Computed values

Q: What does PBEsol give for HfSc4Y (Amm2)?
A: The density of states N(E) averaged over approximately EF ± 0.2 eV is 1.623 states/eV per atom, the polycrystalline shear modulus in the Voigt-Reuss-Hill approximation is 35.21 GPa, the aggregate Young's modulus Y (VRH) is 88.36 GPa, the ν (Hill average) is 0.255, the longitudinal acoustic velocity (polycrystalline average) is 4.578 km/s and the polycrystalline transverse sound velocity is 2.626 km/s.

Q: What does LDA give for the (100) face of Al8Ti (I4/mmm) (slab thickness = 8.6 Å) (remark: doubtful)?
A: The density of states N(E) averaged over approximately EF ± 0.2 eV is 0.649 states/eV per atom.

Q: What does PBEsol give for the (10-10) surface of Hf2Ni4ZnAl (P-3m1) (7.0 Å film)?
A: The density of states N(E) averaged over approximately EF ± 0.2 eV is 0.607 states/eV per atom.

Q: What does PBEsol give for the (110) surface of Mg2Rh (I4/mmm) (8.9 Å film) (remark: doubtful)?
A: The density of states N(E) averaged over approximately EF ± 0.2 eV is 0.477 states/eV per atom.

Task: estimate the r2SCAN result for the (10-11) face of Rh4Ru (R-3m) (slab thickness = 9.2 Å).
Answer: density of states N(E) averaged over approximately EF ± 0.2 eV 1.362 states/eV per atom

Q: What does PBEsol give for the (001) face of CoRh (C2/m) (slab thickness = 17.3 Å)?
A: The density of states N(E) averaged over approximately EF ± 0.2 eV is 1.614 states/eV per atom, the electron spin polarization in an energy window around EF is -6.15 % and the maximum atom-resolved spin moment is 1.864 μB.

Q: What does MGGAC give for the (110) face of L21 AlNi2Ta (slab thickness = 8.4 Å)?
A: The density of states N(E) averaged over approximately EF ± 0.2 eV is 0.678 states/eV per atom.

Q: What does PBEsol give for the (110) surface of YScCu2 (P4/mmm) (4.7 Å film) (remark: doubtful)?
A: The density of states N(E) averaged over approximately EF ± 0.2 eV is 1.145 states/eV per atom.

Q: What does vdW-DF-cx give for the (10-10) surface of BaIrGa2 (P63/mmc) (3.7 Å film)?
A: The density of states N(E) averaged over approximately EF ± 0.2 eV is 0.720 states/eV per atom.

Q: What does r2SCAN give for the (110) face of AlNbNi2 (P4/mmm) (slab thickness = 13.7 Å)?
A: The density of states N(E) averaged over approximately EF ± 0.2 eV is 0.588 states/eV per atom.

Task: estimate the r2SCAN result for the (110) face of CoGeMgRu (F-43m) (slab thickness = 14.6 Å).
Answer: density of states N(E) averaged over approximately EF ± 0.2 eV 0.623 states/eV per atom

Q: What does HSE06 give for the (11-20) face of LaSi3Ta (P63/mmc) (slab thickness = 9.3 Å)?
A: The density of states N(E) averaged over approximately EF ± 0.2 eV is 0.528 states/eV per atom.

Task: estimate the HSE06 result for Au2Co3Ta2 (R-3m) (remark: doubtful: a missing or small moment may come from starting with too little spin, or none).
Answer: density of states N(E) averaged over approximately EF ± 0.2 eV 0.400 states/eV per atom

Task: estimate the HSE03 result for the (110) face of Ge4MoNb (C2/m) (slab thickness = 9.3 Å).
Answer: density of states N(E) averaged over approximately EF ± 0.2 eV 0.471 states/eV per atom

Task: estimate the r2SCAN result for the (110) face of Pd4Te (P-421c) (slab thickness = 7.6 Å).
Answer: density of states N(E) averaged over approximately EF ± 0.2 eV 0.662 states/eV per atom

Task: estimate the PBEsol result for AgSe5Sn4 (I4/m).
Answer: density of states N(E) averaged over approximately EF ± 0.2 eV 0.355 states/eV per atom

Q: What does optPBE-vdW give for a (110)-cut slab of AlCu4 (film thickness ~12 Å, {210}-oriented with respect to the parent cubic axes, Ir in place of the outermost Cu)?
A: The density of states N(E) averaged over approximately EF ± 0.2 eV is 0.467 states/eV per atom.

Task: estimate the LDA result for Te2Ti (P63mc).
Answer: density of states N(E) averaged over approximately EF ± 0.2 eV 0.529 states/eV per atom

Q: What does HSE06 give for MoV2 (I4/mmm)?
A: The density of states N(E) averaged over approximately EF ± 0.2 eV is 1.004 states/eV per atom and the average band velocity magnitude at EF is 4.753 10⁵ m/s.

Task: estimate the r²SCAN+SOC result for the (100) face of Au2PdSn (I-4m2) (slab thickness = 4.1 Å) (remark: doubtful).
Answer: density of states N(E) averaged over approximately EF ± 0.2 eV 0.351 states/eV per atom

Task: estimate the HSE06 result for the (100) face of AgCu2Ni (I4/mmm) (slab thickness = 5.6 Å) (remark: doubtful).
Answer: density of states N(E) averaged over approximately EF ± 0.2 eV 0.257 states/eV per atom

Q: What does r2SCAN give for the (001) surface of Ca3Ir2Zn3 (Cmcm) (22.2 Å film)?
A: The density of states N(E) averaged over approximately EF ± 0.2 eV is 0.285 states/eV per atom.

Task: estimate the r²SCAN+SOC result for the (110) face of AlAu4 (I4/m) (slab thickness = 10.2 Å) (remark: doubtful).
Answer: density of states N(E) averaged over approximately EF ± 0.2 eV 0.246 states/eV per atom

Task: estimate the vdW-DF2 result for the (010) face of CoSiTi (P21/m) (slab thickness = 7.3 Å).
Answer: density of states N(E) averaged over approximately EF ± 0.2 eV 0.878 states/eV per atom

Task: estimate the PBEsol result for CuMoTi (P4/nmm).
Answer: density of states N(E) averaged over approximately EF ± 0.2 eV 0.518 states/eV per atom, polycrystalline shear modulus in the Voigt-Reuss-Hill approximation 86.95 GPa, aggregate Young's modulus Y (VRH) 226.0 GPa, elastic tensor component C11 309.3 GPa, elastic tensor component C12 141.4 GPa and elastic tensor component C13 120.2 GPa

Task: estimate the PBEsol result for the (110) face of PtTa (Pmma) (slab thickness = 9.5 Å).
Answer: density of states N(E) averaged over approximately EF ± 0.2 eV 0.960 states/eV per atom

Q: What does HSE06 give for the (100) face of AlIrNiY2 (Imm2) (slab thickness = 4.1 Å) (remark: doubtful)?
A: The density of states N(E) averaged over approximately EF ± 0.2 eV is 0.492 states/eV per atom.

Q: What does r2SCAN give for the (100) face of C4TaV5 (C2/m) (slab thickness = 18.4 Å)?
A: The density of states N(E) averaged over approximately EF ± 0.2 eV is 0.704 states/eV per atom.

Q: What does LDA+SOC give for the (100) face of InNi2Np2 (P4/mbm) (slab thickness = 3.5 Å) (remark: not the ground state)?
A: The density of states N(E) averaged over approximately EF ± 0.2 eV is 2.980 states/eV per atom, the maximum atom-resolved spin moment is 3.452 μB and the max. abs. orbital moment on a single atom is 4.081 μB.

Q: What does TM give for the (010) face of HfNiP (Pnma) (slab thickness = 3.7 Å)?
A: The density of states N(E) averaged over approximately EF ± 0.2 eV is 0.745 states/eV per atom.

Task: estimate the r2SCAN result for the (100) face of CoNi3 (Imm2) (slab thickness = 4.9 Å).
Answer: density of states N(E) averaged over approximately EF ± 0.2 eV 0.981 states/eV per atom, electron spin polarization in an energy window around EF -73.47 % and maximum atom-resolved spin moment 2.174 μB

Task: estimate the vdW-DF result for the (110) face of La8Zn (I4/mmm) (slab thickness = 22.6 Å).
Answer: density of states N(E) averaged over approximately EF ± 0.2 eV 1.389 states/eV per atom